r2SCAN+rVV10 gives trigonal SrAg2Se2 [P-3m1] a bulk modulus of 56 GPa.